At the r²SCAN level, Y₄PtCu₃ in Pmm2 shows a shear modulus of 23 GPa and an E of 63 GPa.

According to r²SCAN, K₃CdB₅O₁₀ in P2₁/c has a shear modulus of 12 GPa and an E of 31 GPa.

According to r²SCAN+rVV10, Tb2Mg in I4/mmm has a shear modulus of 22 GPa and an E of 55 GPa.

At the r²SCAN+rVV10 level, Bi₃InTe₄ in R3̄m shows a shear modulus of 13 GPa and an E of 35 GPa.

According to r²SCAN+rVV10, trigonal PtBi₂ in P31m has a shear modulus of 20 GPa and an E of 54 GPa.

At the r²SCAN+rVV10 level, BGO (Bi₄Ge₃O₁₂) shows a shear modulus of 47 GPa and an E of 113 GPa.

According to r²SCAN, Ta₂Ru in I4/mmm has a shear modulus of 82 GPa and an E of 222 GPa.

According to r²SCAN+rVV10, Rb₄OBr₂ in P6̄2m has a shear modulus of 7 GPa and an E of 20 GPa.